Calculated properties

Within PBEsol, CaGe2O5 (P-1) (+3% biaxial strain in the (010) plane, other dimensions held) is found to have a strain energy of 19.24 meV per atom and a half-trace of the in-plane stress tensor (compression negative) of 8.575 GPa. 1T-Nb2CS2 was studied in optB88-vdW, where its calculated bandgap energy equals 0.00 eV. As measured, Nb2CS2 (MXene) has a band gap of 0 eV (a metal, no gap).